Simulation summary

DFT (r2SCAN) gives BaPt2Ga2 (space group P21/c) a magnetization M of 0.00 Bohr magnetons per atom.
DFT (r2SCAN) predicts that MgAsH (space group Ama2, orthorhombic) has a magnetization M of 0.00 Bohr magnetons per atom.
DFT (r2SCAN) gives Li₅TaO₅ (space group C2/m, monoclinic) a magnetization M of 0.00 Bohr magnetons per atom.
DFT (PBEsol) gives NaAlSe₂ (space group I4̄2d, tetragonal) a magnetization M of 0.00 Bohr magnetons per atom.
DFT (r2SCAN) predicts that SrCaP2O7 (space group C2) has a magnetization M of 0.00 Bohr magnetons per atom.
DFT (r2SCAN) gives KBS₃ (space group Cc, monoclinic) a magnetization M of 0.00 Bohr magnetons per atom.
r2SCAN+rVV10 predicts that beryllium telluride (space group F4̄3m, cubic) has a magnetization M of 0.00 Bohr magnetons per atom.
DFT (r2SCAN) gives Sr₂ScO₃F (space group I4mm, tetragonal) a magnetization M of 0.00 Bohr magnetons per atom.
DFT (r2SCAN) predicts that anatase TiO2 (space group I41/amd) has a magnetization M of 0.00 Bohr magnetons per atom.
DFT (r2SCAN) predicts that Mg₉Pd₂Pb (space group P4/mmm, tetragonal) has a magnetization M of 0.00 Bohr magnetons per atom.
DFT (r2SCAN) predicts that TaNbS₆ (space group Pm, monoclinic) has a magnetization M of 0.00 Bohr magnetons per atom.
DFT (r2SCAN) predicts that PdAg₂ (space group I4/mmm, tetragonal) has a magnetization M of 0.00 Bohr magnetons per atom.